Calculated properties

reaction in water of the H2F3⁻ anion with the silicon nitride model compound Si(NH2)2(OH)-N(SiH3)2 to break the Si–N bond, plus 3 explicit H2O, etchant conc. 1 M, proceeding associatively | ωB97M-V/SMD//B3LYP-D4 (remark: this method missed its lab check) | G(INT4, adduct) − G(separated reactants) at 25 °C: -8.7 kJ mol⁻¹ | relative Gibbs energy of intermediate 5 (adduct, 25 °C, separated reactants = 0): -24.9 kJ mol⁻¹ | G_rel of the 6th TS (Si–N bond scission, T = 25 °C, zero at separated reactants): -13.8 kJ mol⁻¹ | G_rel of the product complex (25 °C, reference: infinitely separated reactants): -105.8 kJ mol⁻¹
H3PO4-facilitated splitting of the Si–N linkage of Si(NH2)3-NH2 (a molecular model of silicon nitride) by water in aqueous media, plus 3 explicit H2O, etchant conc. 1 M, proceeding associatively | ωB97M-V/SMD//B3LYP-D4 (remark: this method missed its lab check) | G(INT4, adduct) − G(separated reactants) at 25 °C: -70.6 kJ mol⁻¹ | free energy of the Si–N bond-breaking transition state TS4 relative to the isolated reactants at 25 °C: -33.9 kJ mol⁻¹
aqueous cleavage of the Si-O bond of Si(OH)3-OB(OH)3⁻ (a cluster model of borosilicate glass) by HF with HCl, associative reaction path, 1 M etchant as a preformed complex, 3 added explicit waters | LC-ωPBE-D3(BJ)/SMD//B3LYP-D4 (remark: this method missed its lab check) | G(INT4, adduct) − G(separated reactants) at 25 °C: -16.6 kJ mol⁻¹ | Gibbs free energy of the fifth transition state (Si–O bond cleavage) relative to the separated reactants at 25 °C: -6.9 kJ mol⁻¹ | G_rel of the product complex (25 °C, reference: infinitely separated reactants): -41.8 kJ mol⁻¹
Si(OH)-NH + H3PO4 reaction (aq, Si–N cleavage, corner site of the Si4(NH)6 cage model of silicon nitride, other corners bearing H), plus 3 explicit H2O, etchant conc. 1 M, proceeding associatively | PBE0-D3(BJ)/SMD//B3LYP-D4 (remark: this method missed its lab check) | G(INT4, adduct) − G(separated reactants) at 25 °C: -39.0 kJ mol⁻¹ | relative Gibbs energy of TS3 (Si-N scission, 25 °C, separated reactants = 0): -35.7 kJ mol⁻¹